Task: estimate the r2SCAN result for DyPt2Si2 (P4/nmm).
Answer: absorption of a small sphere in water (400 to 700 nm) 20 μm²/μm³ and absorption of a small sphere in water (700 to 1350 nm) 7.8 μm²/μm³

Q: What does r2SCAN give for ScRu2Al (No. 123)?
A: The absorption of a small sphere in water (400 to 700 nm) is 17 μm²/μm³ and the absorption of a small sphere in water (700 to 1350 nm) is 6.8 μm²/μm³.

Task: estimate the r2SCAN result for Mg2Ir12P7 (No. 174).
Answer: absorption of a small sphere in water (400 to 700 nm) 10 μm²/μm³ and absorption of a small sphere in water (700 to 1350 nm) 4.7 μm²/μm³

Task: estimate the r2SCAN result for famatinite Cu3SbS4 (I-42m).
Answer: absorption of a small sphere in water (400 to 700 nm) 9.4 μm²/μm³ and absorption of a small sphere in water (700 to 1350 nm) 7.3 μm²/μm³

Task: estimate the r2SCAN result for La2Rh2Ga3 (C2/m).
Answer: absorption of a small sphere in water (400 to 700 nm) 16 μm²/μm³ and absorption of a small sphere in water (700 to 1350 nm) 5.8 μm²/μm³

Q: What does r2SCAN give for Cu5AgZn2 (No. 38)?
A: The absorption of a small sphere in water (400 to 700 nm) is 25 μm²/μm³ and the absorption of a small sphere in water (700 to 1350 nm) is 1.5 μm²/μm³.

Task: estimate the r2SCAN result for Pd5InGe (P4/mmm).
Answer: absorption of a small sphere in water (400 to 700 nm) 18 μm²/μm³ and absorption of a small sphere in water (700 to 1350 nm) 4.6 μm²/μm³

Task: estimate the r2SCAN result for YbOs2Si2 (No. 139).
Answer: absorption of a small sphere in water (400 to 700 nm) 19 μm²/μm³ and absorption of a small sphere in water (700 to 1350 nm) 8.8 μm²/μm³

Task: estimate the r2SCAN result for Sc2Pd9In (No. 123).
Answer: absorption of a small sphere in water (400 to 700 nm) 11 μm²/μm³ and absorption of a small sphere in water (700 to 1350 nm) 5.7 μm²/μm³

Task: estimate the r2SCAN result for LaGa2Ge (No. 123).
Answer: absorption of a small sphere in water (400 to 700 nm) 13 μm²/μm³ and absorption of a small sphere in water (700 to 1350 nm) 3.2 μm²/μm³

Task: estimate the r2SCAN result for HfTi3C2S2 (No. 156).
Answer: absorption of a small sphere in water (400 to 700 nm) 20 μm²/μm³ and absorption of a small sphere in water (700 to 1350 nm) 6.4 μm²/μm³

Q: What does r2SCAN give for MnRhIr2 (I4/mmm)?
A: The absorption of a small sphere in water (400 to 700 nm) is 8.4 μm²/μm³ and the absorption of a small sphere in water (700 to 1350 nm) is 2.5 μm²/μm³.

Task: estimate the r2SCAN result for HfNi4Ag (F-43m).
Answer: absorption of a small sphere in water (400 to 700 nm) 17 μm²/μm³ and absorption of a small sphere in water (700 to 1350 nm) 3.7 μm²/μm³

Task: estimate the r2SCAN result for SrPt3P (No. 63).
Answer: absorption of a small sphere in water (400 to 700 nm) 16 μm²/μm³ and absorption of a small sphere in water (700 to 1350 nm) 5.4 μm²/μm³

Q: What does r2SCAN+U give for Ba2CaFeO6 (No. 225)?
A: The absorption of a small sphere in water (400 to 700 nm) is 10 μm²/μm³ and the absorption of a small sphere in water (700 to 1350 nm) is 2.8 μm²/μm³.

Task: estimate the r2SCAN result for YCo2SiB (No. 107).
Answer: absorption of a small sphere in water (400 to 700 nm) 19 μm²/μm³ and absorption of a small sphere in water (700 to 1350 nm) 6.7 μm²/μm³